Within PBEsol on r2SCAN geometries, the recoil ejection of HfF2 from the surface of fluorinated (001) surface of monoclinic HfO2 with 7.6 bridging F per nm² (kick along the outward normal to the group HfF2 as a whole with ligands that it shared with its neighbours, which has 4 Hf-O and 2 F-Hf bonds to the surface and whose Hf lies 1.13 Å below the highest atom, 1.06 nm² cell at 0 K) (remark: not checked against measurements) is found to have a frozen-atom removal energy (to take neutral HfF2 far away with every atom frozen) of 17.31 eV.
The recoil ejection of O from the surface of reconstructed a-Al2O3 surface with F (kick along the outward normal to the O atom, which has 3 O-Al bonds to the surface and lies 1.41 Å below the highest atom, 1.11 nm² cell at 0 K) was studied in r²SCAN (remark: not checked against measurements; a learned potential made the glass), where its frozen-atom removal energy (to take neutral O far away with every atom frozen) equals 10.00 eV.